formula & symmetry & case & functional & substitution energy [eV] \\
\hline
Al1 Ga1 N1 P1 & P-4m2, tetragonal & point defect Sn_Al, 1/8 substitution & r2SCAN+rVV10+SOC & 2.4 \\